1. Ga2BAs2Sb (Cm): HSE computed width of the largest electronic gap close to EF 1.314 eV, computed energy gap between occupied and unoccupied states 1.314 eV
2. Tl2MgSiSe4 (I-42m), (100) face, thickness t = 4.0 Å: TASK computed band-gap energy 1.76 eV
3. Zn4Hg3S7 (I-4m2), neutral S vacancy (site 3 of 4), 28 atoms per supercell, pure elements as reference: PET-OMat-S (machine-learned potential) ΔEf 1.58 eV
4. In8IrLa2 (P4/mmm), neutral In self-interstitial, 33 atoms per supercell, pure elements as reference: HSE (remark: doubtful: it includes the strain energy of another functional's geometry) ΔEf 0.99 eV
5. SrAu2Al2 (P4/nmm), (100) surface, 8.9 Å film: HSE computed band-gap energy 0.00 eV
6. Y4SiAs2Se (I-4m2), Sb substituting for Se, 1 in 8: r²SCAN mean density of states in a window of roughly ±0.4 eV centred on EF 0.212 states/eV per atom
7. InS (Pnnm), Rh-for-S substitution, substituted fraction x = 1/16: r²SCAN energy of substitution 3.02 eV
8. Ni2Fe3Mn (P4mm): r²SCAN (remark: doubtful: it relaxed to a cell whose proportions differ from the given one's by over 8%) elastic stiffness constant C44 -338.0 GPa, maximum site-projected spin moment 3.663 μ_B
9. PtTiZr2Si4 (Pm), neutral Zr-on-Ti antisite defect, 32-atom host supercell: r²SCAN mean density of states in a window of roughly ±0.4 eV centred on EF 0.464 states/eV per atom
10. BaSrAg2P2 (P-3m1): HSE computed width of the largest electronic gap close to EF 0.756 eV, computed energy gap between occupied and unoccupied states 0.756 eV
11. ordered AlAs0.2Sb0.8 (I-4): HSE computed width of the largest electronic gap close to EF 1.824 eV, computed energy gap between occupied and unoccupied states 1.824 eV
12. Pt8ZnIn5Ga2 (Amm2): r²SCAN mean density of states in a window of roughly ±0.4 eV centred on EF 0.309 states/eV per atom